DFT results

Formula & Case & Theory & Remark & Result \\
\hline
HfO2:(Al,F) in the polar Pca2₁ phase, 6.25% cation-site Al and 3.12% anion-site F & zero stress, single Hf30Al2O62F2 SQS, single domain, axis 1 ∥ long axis, axis 3 ∥ P (fluorite reference) & r2SCAN+rVV10 & not checked against measurements & piezoelectric strain coefficient d33 -2.7 pm/V; piezoelectric strain coefficient d31 -5.7 pm/V; piezoelectric strain coefficient d32 -0.5 pm/V; piezoelectric strain coefficient d15 -11.8 pm/V; piezoelectric strain coefficient d24 8.7 pm/V; thin-film piezoelectric coefficient d33,f along c, substrate-clamped -4.20 pm/V \\
orthorhombic Pca2_1 HfO2 with La and Sc on 6.25% and 6.25% of the cation sites and compensating V_O on 3.12% of the O sites & zero stress, single Hf28La2Sc2O62 SQS, single domain, axis 1 ∥ long axis, axis 3 ∥ P (fluorite reference) & HSE06 hybrid DFT & not checked against measurements & piezoelectric strain coefficient d33 -2.2 pm/V; piezoelectric strain coefficient d31 -3.8 pm/V; piezoelectric strain coefficient d32 -2.5 pm/V; piezoelectric strain coefficient d15 -4.7 pm/V; piezoelectric strain coefficient d24 4.8 pm/V; thin-film piezoelectric coefficient d33,f along c, substrate-clamped -3.88 pm/V \\
wurtzite GaN with Gd on 8.33% of the cation sites & stress-free, one quasi-random Ga44Gd4N48 cell, single domain & r2SCAN meta-GGA & the same calculation in r2SCAN+rVV10 missed its lab check & piezoelectric strain coefficient d33 4.2 pm/V; piezoelectric strain coefficient d31 -2.0 pm/V; piezoelectric strain coefficient d15 -3.4 pm/V; thin-film piezoelectric coefficient d33,f along c, substrate-clamped 2.94 pm/V \\
GaN (wurtzite), Er content 33.3% of cation sites & unstressed single-domain crystal, disorder represented by a single Ga32Er16N48 quasirandom cell & r2SCAN+rVV10 & this method missed its lab check & piezoelectric strain coefficient d33 15.3 pm/V; piezoelectric strain coefficient d31 -6.6 pm/V; piezoelectric strain coefficient d15 -5.1 pm/V; thin-film piezoelectric coefficient d33,f along c, substrate-clamped 8.16 pm/V \\
polar orthorhombic (Pca21) HfO2 with Al on 3.12% of the cation sites and Ta on 3.12% of the cation sites & zero stress, single Hf30AlTaO64 SQS, single domain, axis 1 ∥ long axis, axis 3 ∥ P (fluorite reference) & DFT (PBEsol) & not checked against measurements & piezoelectric strain coefficient d33 -2.0 pm/V; piezoelectric strain coefficient d31 -3.9 pm/V; piezoelectric strain coefficient d32 -1.8 pm/V; piezoelectric strain coefficient d15 -3.6 pm/V; piezoelectric strain coefficient d24 7.9 pm/V; thin-film piezoelectric coefficient d33,f along c, substrate-clamped -3.66 pm/V \\
AlN (wurtzite), Nd content 8.33% of cation sites & unstressed single-domain crystal, disorder represented by a single Al44Nd4N48 quasirandom cell & HSE06 hybrid DFT & the same calculation in r2SCAN+rVV10 missed its lab check & piezoelectric strain coefficient d33 6.5 pm/V; piezoelectric strain coefficient d31 -2.8 pm/V; piezoelectric strain coefficient d15 -3.7 pm/V; thin-film piezoelectric coefficient d33,f along c, substrate-clamped 4.64 pm/V \\
wurtzite AlN with germanium substituted on 18.8% of cation sites and a compensating cation-vacancy concentration of 6.25% of cation sites & unstressed single-domain crystal, disorder represented by a single Al36Ge9N48 quasirandom cell & DFT (PBEsol) & the same calculation in r2SCAN+rVV10 missed its lab check & piezoelectric strain coefficient d33 6.7 pm/V; piezoelectric strain coefficient d31 -2.9 pm/V; piezoelectric strain coefficient d15 -3.4 pm/V; thin-film piezoelectric coefficient d33,f along c, substrate-clamped 4.99 pm/V \\
ZrO2:(La,F) in the polar Pca2₁ phase, 12.5% cation-site La and 6.25% anion-site F & zero stress, single Zr28La4O60F4 SQS, single domain, axis 1 ∥ long axis, axis 3 ∥ P (fluorite reference) & r2SCAN meta-GGA & not checked against measurements & piezoelectric strain coefficient d33 -1.4 pm/V; piezoelectric strain coefficient d31 -5.6 pm/V; piezoelectric strain coefficient d32 -1.8 pm/V; piezoelectric strain coefficient d15 -4.5 pm/V; piezoelectric strain coefficient d24 8.2 pm/V; thin-film piezoelectric coefficient d33,f along c, substrate-clamped -3.68 pm/V \\
wurtzite ZnO with Cd on 16.7% of the cation sites & stress-free, one quasi-random Zn40Cd8O48 cell, single domain & r2SCAN+rVV10 & this method missed its lab check & piezoelectric strain coefficient d33 16.5 pm/V; piezoelectric strain coefficient d31 -8.0 pm/V; piezoelectric strain coefficient d15 -16.9 pm/V; thin-film piezoelectric coefficient d33,f along c, substrate-clamped 7.16 pm/V \\
polar orthorhombic (Pca21) ZrO2 with Sc on 6.25% of the cation sites and compensating vacancies on 1.56% of the O sites & stress-free, one quasi-random Zr30Sc2O63 cell, single domain, axis 1 the long one and 3 along the polarization as counted from fluorite & r2SCAN+rVV10 & not checked against measurements & piezoelectric strain coefficient d33 -2.2 pm/V; piezoelectric strain coefficient d31 -1.8 pm/V; piezoelectric strain coefficient d32 -3.1 pm/V; piezoelectric strain coefficient d15 -2.5 pm/V; piezoelectric strain coefficient d24 8.9 pm/V; thin-film piezoelectric coefficient d33,f along c, substrate-clamped -3.77 pm/V \\
ZrO2:(Sc,F) in the polar Pca2₁ phase, 6.25% cation-site Sc and 3.12% anion-site F & zero stress, single Zr30Sc2O62F2 SQS, single domain, axis 1 ∥ long axis, axis 3 ∥ P (fluorite reference) & r2SCAN meta-GGA & not checked against measurements & piezoelectric strain coefficient d33 -1.6 pm/V; piezoelectric strain coefficient d31 -3.8 pm/V; piezoelectric strain coefficient d32 -2.9 pm/V; piezoelectric strain coefficient d15 -4.0 pm/V; piezoelectric strain coefficient d24 7.8 pm/V; thin-film piezoelectric coefficient d33,f along c, substrate-clamped -3.58 pm/V \\
wurtzite-type AlN with calcium substituted on 8.33% and zirconium on 8.33% of the cation sites & unstressed single-domain crystal, disorder represented by a single Al40Ca4Zr4N48 quasirandom cell & r2SCAN meta-GGA & the same calculation in r2SCAN+rVV10 missed its lab check & piezoelectric strain coefficient d33 8.6 pm/V; piezoelectric strain coefficient d31 -3.5 pm/V; piezoelectric strain coefficient d15 -3.5 pm/V; thin-film piezoelectric coefficient d33,f along c, substrate-clamped 5.82 pm/V \\
polar Pca2₁ phase of ZrO2 with 3.12 cat.% Pb and compensating vacancies on 1.56% of O sites & zero stress, single Zr31PbO63 SQS, single domain, axis 1 ∥ long axis, axis 3 ∥ P (fluorite reference) & DFT-LDA & not checked against measurements & piezoelectric strain coefficient d33 -3.4 pm/V; piezoelectric strain coefficient d31 -0.6 pm/V; piezoelectric strain coefficient d32 -3.8 pm/V; piezoelectric strain coefficient d15 -1.9 pm/V; piezoelectric strain coefficient d24 9.0 pm/V; thin-film piezoelectric coefficient d33,f along c, substrate-clamped -4.89 pm/V \\
wurtzite-type AlN with lithium substituted on 4.17% and silicon on 8.33% of the cation sites & unstressed single-domain crystal, disorder represented by a single Al42Si4Li2N48 quasirandom cell & HSE06 hybrid DFT & the same calculation in r2SCAN+rVV10 missed its lab check & piezoelectric strain coefficient d33 5.3 pm/V; piezoelectric strain coefficient d31 -2.2 pm/V; piezoelectric strain coefficient d15 -2.5 pm/V; thin-film piezoelectric coefficient d33,f along c, substrate-clamped 4.07 pm/V \\
wurtzite AlN with Mg on 8.33% of the cation sites and V on 4.17% of the cation sites & stress-free, one quasi-random Al42Mg4V2N48 cell, single domain & r2SCAN+rVV10 & this method missed its lab check & piezoelectric strain coefficient d33 6.2 pm/V; piezoelectric strain coefficient d31 -2.5 pm/V; piezoelectric strain coefficient d15 -2.5 pm/V; thin-film piezoelectric coefficient d33,f along c, substrate-clamped 4.61 pm/V \\
wurtzite-type AlN with magnesium substituted on 4.17% and tin on 4.17% of the cation sites & unstressed single-domain crystal, disorder represented by a single Al44Mg2Sn2N48 quasirandom cell & DFT-LDA & the same calculation in r2SCAN+rVV10 missed its lab check & piezoelectric strain coefficient d33 6.4 pm/V; piezoelectric strain coefficient d31 -2.7 pm/V; piezoelectric strain coefficient d15 -3.5 pm/V; thin-film piezoelectric coefficient d33,f along c, substrate-clamped 4.72 pm/V \\